DFT results

formula	symmetry	system	theory	result
Ti3VC2N2	C2/m	(010) surface plane, 7.5 Å film	DFT-HSE06	calculated E_g 0.00 eV
BaLaAgS3	P21/m	-	DFT-r2SCAN	E_form -1.93 eV per atom